DFT results

According to DFT (r2SCAN), an O atom (bonded to 1 In and 2 Ga; 2.72 Å from the defect) at an O vacancy holding one H (charge -1; as H on metal; the missing O was bonded to 2 Ga and 1 Zn; nearest metals Zn at 1.7 Å, Ga at 1.7 Å, Ga at 2.9 Å, Ga at 3.5 Å and In at 3.8 Å) in underdense amorphous InGaZnO4 of density 4.75 g/cm³ (remark: not checked against measurements; a learned potential made the glass; metals trap two of the electrons, and in HSE06 such forms are almost never as stable as charge +1; without the cell's charged background, about 0.2 eV higher per unit of positive charge; with the core hole its sign may differ) has an O 1s XPS binding energy shift (initial-state approximation) referenced to the mean of all O sites in the defect-free film of -0.55 eV and an initial-state chemical shift of the O 1s XPS binding energy from the same atom's defect-free value of -0.01 eV.